Computed values

r2SCAN meta-GGA run on Ni10PtFe (C2/m, No. 12), uniaxial [010] strain of -2.4%, laterally clamped finished: magnetic moment = 0.9 μ_B/atom
vdW-DF-cx run on ScMg3 (P63/mmc, No. 194) finished: N(E) within ~0.2 eV of E_F = 0.957 states/eV per atom
MS-B86bl run on Cu2In (C2/c) finished: N(E) within ~0.2 eV of E_F = 0.279 states/eV per atom
HSE06 hybrid DFT run on AlNaAsH (P63mc, No. 186) finished: calculated minimum direct energy gap = 3.349 eV
DFT (PBEsol) run on LuSi2NbO8 (I-4m2, No. 119) finished: compression modulus = 214 GPa
DFT (PBEsol) run on CuZn2Mg3Sr6 (Cmmm, No. 65) finished: N(E) within ~0.4 eV of E_F = 0.787 states/eV per atom, frequency of the highest optical mode at Γ in the computed cell = 167.9 cm^-1, enthalpy of mixing ΔH_mix from the P4/mmm end members Sr2MgZn and Sr2MgCu = 2.582 meV per atom
HSE06 hybrid DFT run on AlGa2BN4 (R3m, No. 160) finished: m_e* = 0.39 mₑ
HSE06 hybrid DFT run on ScZrNi4Al2 (P-6m2) finished: N(E) within ~0.2 eV of E_F = 0.595 states/eV per atom
DFT-LDA run on Al2Ga2PAs3 (P3m1, No. 156) finished: mean atomic volume = 22 Å3/atom
HISS run on SnGe2Si2 (Imm2, No. 44) finished: mean atomic volume = 23 Å3/atom
DFT (PBEsol) run on ZnCaO2 (I41/amd, No. 141) (remark: without LO-TO splitting) finished: maximum zone-center phonon frequency (no LO-TO splitting) = 511 cm^-1
PET-OMat-S (machine-learned potential) run on AuAgBa2P2 (P-6m2, No. 187) finished: shear modulus (VRH average) = 31.16 GPa, E_VRH = 78.75 GPa, elastic stiffness c11 = 112.9 GPa, elastic stiffness c12 = 39.68 GPa, elastic stiffness c13 = 31.69 GPa, elastic stiffness c33 = 77.84 GPa
SevenNet-0 (machine-learned potential) run on Ga3N2Sb (Cm, No. 8) (remark: doubtful: it relaxed to a cell whose proportions differ from the given one's by over 8%) finished: mean atomic volume = 17 Å3/atom
r2SCAN+SOC run on Pd2PtSc (P4/mmm, No. 123) finished: mean atomic volume = 16 Å3/atom
PBEsol on HSE06 bands with spin–orbit coupling run on AgBS2 (I-42d, No. 122) finished: one-third of the trace of the electron mobility tensor at 300 K = 259.6 cm² V⁻¹ s⁻¹, basal-plane electron mobility at 300 K = 242.2 cm² V⁻¹ s⁻¹, c-axis component of the electron mobility tensor at 300 K = 294.3 cm² V⁻¹ s⁻¹, hole mobility μ_h at 300 K (averaged over directions) = 30.48 cm² V⁻¹ s⁻¹, μ_h in the basal plane at 300 K = 35.13 cm² V⁻¹ s⁻¹, hole mobility parallel to c at T = 300 K = 21.17 cm² V⁻¹ s⁻¹
r2SCAN+SOC run on Sn3Si4C3 (R3m, No. 160), ε_biax = +3% in the (0001) plane, all other strains zero finished: direction-averaged in-plane stress σ_ip (positive for tension) = 5.559 GPa